With PBEsol, we obtain for CaCd2C3N6 in C2/m a static dielectric constant of 10.7. With PBE, we obtain for Ba4SeS3 in Pm-3m a static dielectric constant of 15.9.